Within PBE+D3(BJ), LiGaSSe (P3m1) ((0001)-plane biaxial strain: +1%) is found to have an average volume per atom of 21.2 Å³/atom.

Within rev-vdW-DF2, CdSn2GeO4 (Cm) (at 2 GPa) (remark: doubtful) is found to have a direction-averaged hole mass mh (harmonic mean) of 1.502 m0.

A two-dimensional crystal of MoSe2 was studied in HSE06@PBE, where its computed Eg^dir equals 2.091 eV.

Ni5Au7AgSb3 (Amm2) was studied in r2SCAN+rVV10, where its density of states within about 0.4 eV of the Fermi energy equals 0.602 states/eV per atom.

Within DFT-PBEsol, a two-dimensional crystal of ZrSe2 (uniaxial Δa/a0 = +1.2%, with a the shortest lattice vector) is found to have an elastic strain energy of 1.099 meV atom⁻¹ and a uniaxial stress (tension positive) of 0.758 N/m.

A-Gd2O3 ((0001)-plane biaxial strain: +2%) was studied in hybrid DFT (HSE06), where its magnetic moment equals 2.80 μ_B/atom.

GaIn3N4 (P-43m) was studied in revPBE (remark: without LO-TO splitting), where its highest Γ-point phonon frequency equals 552 cm-1.

Within DFT-PBE, NbMoRuCo (Pmmm) ((001)-plane biaxial strain: -2.4%) is found to have a maximum distance from Co to its first-shell neighbors of 2.801 Å and a strain perpendicular to the (001) plane of 3.366 %.

ZrTiSi4 (Amm2) ((001) in-plane biaxial strain of +1%, no out-of-plane cell relaxation) was studied in DFT-PBEsol, where its density of states within about 0.2 eV of the Fermi energy equals 0.247 states/eV per atom.

CoCuSn2 (P-3m1) ((11-20)-plane biaxial strain: -1.6%) was studied in DFT-PBE, where its density of states within about 0.2 eV of the Fermi energy equals 0.611 states/eV per atom, its average band velocity magnitude at EF equals 5.660 10⁵ m/s, its elastic strain energy equals 4.013 meV atom⁻¹ and its mean biaxial stress (tension positive) equals -2.308 GPa.

MgO2 (Pa-3) (+1% biaxial strain in the (110) plane) was studied in DFT-PBE, where its elastic strain energy equals 1.582 meV atom⁻¹ and its mean biaxial stress (tension positive) equals 2.552 GPa.

In3GaTe2Se2 (P3m1) was studied in r2SCAN+rVV10, where its direction-averaged hole mass mh (harmonic mean) equals 0.154 m0.

Within PBE+D4, LiPO2H2 (C2/m) is found to have a formation energy per atom of -1.39 eV atom⁻¹.

SrFe2ZrO6 (R32) was studied in rigid-ion Morse (force field), where its average volume per atom equals 11.4 Å³/atom.

Ta2O5 (I4/mmm) was studied in DFT (r2SCAN), where its computed bandgap equals 2.07 eV. Measurements on Ta2O5 (phase not stated) find a band gap of 3.9 eV.

Within PET-MAD-S 1.6 (machine-learned potential), Ga2YB3N6 (P3m1) is found to have a formation energy per atom of -0.50 eV atom⁻¹.

Within PET-OMat-S (machine-learned potential), TiTaRu2Si4 (P2/m) is found to have a wavenumber of the lowest-lying optical phonon at the Brillouin zone centre (negative if imaginary) of 40.91 cm-1.

Within DFT-PBE, CoRuNi2 (C2/m) is found to have a formation energy per atom of 0.12 eV atom⁻¹.

NaCl-type KBr (at 1 GPa) was studied in DFT (LDA), where its electron effective mass equals 0.34 m0. As measured, KBr (Fm-3m) at ambient pressure has an electron mass of 0.7 m_e (polaron mass, cyclotron resonance).

Sb2RuAlO6 (C2/m) was studied in PET-OMat-S (machine-learned potential), where its average volume per atom equals 12.2 Å³/atom.

CsCl-type CuZr was studied in DFT-PBEsol, where its average volume per atom equals 16.8 Å³/atom.

TiOsTe (F-43m) was studied in DFT-PBE, where its average volume per atom equals 19.6 Å³/atom.

TaWIr3Cu (R3m) was studied in DFT (LDA), where its density equals 19.06 g cm⁻³, its mean NN distance equals 2.539 Å, its lattice constant a equals 5.146 Å, its c equals 11.45 Å and its mean Ir-site bond distance (CN = 6) equals 2.522 Å.

Within MACE-MPA-0 (machine-learned potential), PtFe5 (Cmmm) is found to have a bulk modulus B0 of 205 GPa.

Sc4AlGaN6 (C2/m) was studied in SevenNet-l3i5 (machine-learned potential), where its wavenumber of the lowest-lying optical phonon at the Brillouin zone centre (negative if imaginary) equals 92.19 cm-1.

Within HSE06@PBE, pyrite-type CdS2 (Pa-3) is found to have a computed bandgap of 2.07 eV.

RbFePO4 (P21) was studied in PBE+U, where its computed band gap on the k-point mesh, which may exceed the true gap (0 if below 0.1 eV) equals 3.34 eV.

Within DFT-PBEsol, Ti2SiGe (Pmmm) (shear strain of +1.12% between the [001] and [010] directions) is found to have a mean NN distance of 2.615 Å, a d_min(Ti–first shell) of 2.615 Å and a maximum distance from Ti to its first-shell neighbors of 2.892 Å.

hcp Al was studied in SevenNet-l3i5 (machine-learned potential), where its Hill-averaged shear modulus GH equals 17.27 GPa, its Young's modulus (Voigt–Reuss–Hill average) equals 48.08 GPa, its elastic tensor component C11 equals 116.1 GPa, its elastic tensor component C12 equals 73.85 GPa, its elastic tensor component C13 equals 58.23 GPa and its elastic tensor component C33 equals 79.67 GPa. In experiments on Al (Fm-3m), the Young's modulus is 70 GPa (thin rod). In experiments on Al (fcc, Fm-3m), the shear modulus is 26.2 GPa.

Within PBE0@PBE, YGaP2 (P3m1) is found to have a computed bandgap of 2.12 eV.

Pt4CoAl3 (P3m1) was studied in DFT-PBE, where its magnetic moment equals 0.16 μ_B/atom.

GaGeSbTe4 (I-4m2) was studied in DFT (LDA), where its formation energy per atom equals -0.02 eV atom⁻¹.